Simulation summary

N substituting for Ni in an off-center position in nickel monosilicide (NiSi) [#62] was studied in LAK + defect scattering theory (remark: not checked against measurements), where its Tr(Δρ0)/(3c) (c → 0) equals 27.3 μΩ cm per at.%.
Within LAK + defect scattering theory, interstitial Ta in Ta2Si [I4/mcm] (having pushed one Si off its site) (remark: not checked against measurements; less reliable, as a host atom has left its site; spin-orbit coupling would change it) is found to have a Tr(Δρ0)/(3c) (c → 0) of 72.5 μΩ cm per at.%.